Computed values

Task: estimate the r2SCAN+rVV10 result for the (010) facet of Ba2Cu2HfSe5 in C2/m (outermost layer Ba2Cu2HfSe5, subsurface Ba2Cu2HfSe5, from the bulk band edges).
Answer: E_vac − E_CBM 3.67 eV

Q: What does r2SCAN+rVV10 give for the (110) facet of Cs2PdSb2 in Cmcm (outermost layer Cs, subsurface Sb and Cs, from the bulk band edges)?
A: The E_vac − E_VBM is 2.64 eV.

Task: estimate the DD-RSH-CAM result for interstitial H in tetradymite-type Bi2Te2Se in R-3m.
Answer: (+/0) donor level above the valence band 0.58 eV and (+/0) donor level below the conduction band 0.00 eV

Task: estimate the DFT-HSE06 result for the (101) facet of Ba2TeF2 in I4/mmm (outermost layer a half layer of Te, subsurface F, from the bulk band edges).
Answer: E_vac − E_CBM 2.30 eV